{"formula": "BaSe2S", "sg": "P-421m, tetragonal", "case": "-3% uniaxial strain along [100]", "xc": "PBEsol", "ΔE vs. the undeformed cell [meV per atom]": 2.501, "axial stress under uniaxial loading (tensile positive) [GPa]": -1.021}
{"formula": "HfAuCu4", "sg": "F-43m, cubic", "case": "+2% biaxial strain in the (001) plane, other dimensions held", "xc": "PET-OMat-S (machine-learned potential)", "ΔE vs. the undeformed cell [meV per atom]": 10.42, "mean in-plane stress σ∥ (positive = tensile) [GPa]": 5.723}
{"formula": "IrPS", "sg": "P213, cubic", "case": "+2.4% uniaxial strain along [001]", "xc": "PBEsol", "ΔE vs. the undeformed cell [meV per atom]": 11.07, "axial stress under uniaxial loading (tensile positive) [GPa]": 9.744}
{"formula": "β-molybdenum disilicide", "case": "-1.2% biaxial strain in the (10-10) plane", "xc": "r²SCAN", "ΔE vs. the undeformed cell [meV per atom]": 6.471, "mean in-plane stress σ∥ (positive = tensile) [GPa]": -6.621}